DFT results

[HSE] Ga2PAs (R3m), R3m order with 38% unlike pairs (remark: doubtful: it includes the strain energy of another functional's geometry): configurational energy relative to the ordered R3m structure containing 25% unlike pairs = -0.024 meV per atom
[LDA] GaAl2B2N5 (R3m, #160), 0% unlike-species pairs, R3m ordering (remark: doubtful: it includes the strain energy of another functional's geometry): configurational energy relative to the ordered R3m structure containing 25% unlike pairs = -10.02 meV per atom
[HSE] ordered Ga0.5Al0.5P (R3m, #160), 12% unlike-species pairs, R3m ordering (remark: doubtful: it includes the strain energy of another functional's geometry): configurational energy relative to the ordered R3m structure containing 25% unlike pairs = -0.471 meV per atom
[GFN1-xTB (tight binding)] In5Al3P8 (R3m), R3m order with 12% unlike pairs: configurational energy relative to the ordered R3m structure containing 25% unlike pairs = 49.11 meV per atom
[GGA-PBEsol] Cd2SSe (R3m), R3m order with 12% unlike pairs (remark: doubtful: it includes the strain energy of another functional's geometry): configurational energy relative to the ordered R3m structure containing 25% unlike pairs = -0.131 meV per atom